DFT results

| Crystal | Symmetry | Case | Method | Result |
|---|---|---|---|---|
| MgSnO2 (magnesium tin oxide) | Imma | - | evGW0@r2SCAN | calculated minimum direct band gap 3.366 eV |
| In7GaSe4S4 | P3m1 | at 1 GPa | evGW0@PBEsol | calculated minimum direct band gap 1.313 eV |
| C3H9In | P42/n | - | HSE06+D3(BJ) | calculated minimum direct band gap 5.166 eV |
| Ti2FePdAs2 (titanium iron palladium arsenide) | I-42d | at 2.5 GPa | DD-r2SCANH | calculated minimum direct band gap 1.257 eV |
| BaSiSb2O8 | C2/m | - | DD-r2SCANH | calculated minimum direct band gap 5.323 eV |
| C6H5N3OTe | P21 | at 6 GPa | rVV10 | calculated minimum direct band gap 1.591 eV |
| RbBiS2 | R3m | - | TM | calculated minimum direct band gap 1.811 eV |
| Pb3SnTe4 (lead tin telluride) | C2/m | - | HSE | calculated minimum direct band gap 0.905 eV |
| Na2PtS2 (sodium platinum sulfide) | Immm | +1.6% uniaxial strain along [010] | optPBE-vdW | calculated minimum direct band gap 1.419 eV |
| methane | I-43m | - | HSE06+D3 | calculated minimum direct band gap 9.451 eV |
| CdAg2C2O6 | P-3 | - | DFT-LDA | calculated minimum direct band gap 2.253 eV |
| Pb2Lu2O5 (lead lutetium oxide) | P4/mmm | on the lattice of Ba2Lu2O5 | mBJ | calculated minimum direct band gap 1.309 eV |
| weberite-type La3NbO7 | Pnma | -1.2% biaxial strain in the (100) plane | HISS | calculated minimum direct band gap 5.124 eV; direction-averaged hole mass m_h (harmonic mean) 2.015 m_0 |
| H2Ca2O3 | P-3m1 | +0.8% uniaxial strain along [11-20] | HSE | calculated minimum direct band gap 5.616 eV; median photon energy of the optical transitions 11.69 eV |
| CsRbSn2O3 | R-3m | +1.2% shear strain between [1-100] and [0001] | WC | calculated minimum direct band gap 1.091 eV |
| Cu2CdSiS3Te | Cm | - | B3LYP | calculated minimum direct band gap 2.171 eV |
| Sb4Ta2O11 | P-1 | - | HSE | calculated minimum direct band gap 3.772 eV |
| C7H5P | Pc | on the lattice of C7H5As | DFT-LDA | calculated minimum direct band gap 3.305 eV |
| rhombohedral potassium niobium oxide | - | +1% biaxial strain in the (10-10) plane | r²SCAN | calculated minimum direct band gap 3.393 eV |
| stannite Cu2CdSiTe4 | - | -4.5% biaxial strain in the (100) plane | DFT-LDA | calculated minimum direct band gap 0.282 eV |
| CaSi2O5 | C2/c | on the lattice of CaGe2O5 | AK13 | calculated minimum direct band gap 5.249 eV |
| Cs3VTe4 (cesium vanadium telluride) | I-43m | - | evGW@r2SCAN | calculated minimum direct band gap 3.264 eV |
| InB2N3 | P63/m | at 1 GPa | rVV10 | calculated minimum direct band gap 2.013 eV |
| tetraphosphorus nonasulfide | P21/c | -2% uniaxial strain along [100] | r2SCAN+D4 | calculated minimum direct band gap 2.855 eV |
| TeAsI | P3m1 | - | HSE06+D3 | calculated minimum direct band gap 1.595 eV; G_H 14.73 GPa; Hill Young's modulus E_H 35.78 GPa; C11 70.47 GPa; C12 16.80 GPa; C13 7.40 GPa |
| AuBiTe (gold bismuth telluride) | C2/c | +0.8% biaxial strain in the (001) plane | PBEsol0 | calculated minimum direct band gap 1.417 eV; strain energy per atom 1.027 meV/atom; average in-plane stress (tensile positive) 0.720 GPa |
| BaRuO4 | I41/amd | - | OFR2 | calculated minimum direct band gap 0.870 eV |
| MgCdHg4S6 (magnesium cadmium mercury sulfide) | Cm | +1.6% uniaxial strain along [100] | HSE | calculated minimum direct band gap 1.349 eV; strain energy per atom 1.028 meV/atom; uniaxial stress (+ tensile, − compressive) 0.844 GPa |
| Ga2AlSb2P | Imm2 | - | revPBE0 | calculated minimum direct band gap 2.167 eV |
| pyrochlore TlTaO3 | - | - | LAK | calculated minimum direct band gap 1.541 eV |
| Ga5NPAs3 | Cm | at 8 GPa | GAM | calculated minimum direct band gap 0.410 eV |
| C22H14N2O2S | C2/c | +0.8% biaxial strain in the (100) plane | r2SCAN+D3(BJ) | calculated minimum direct band gap 1.835 eV |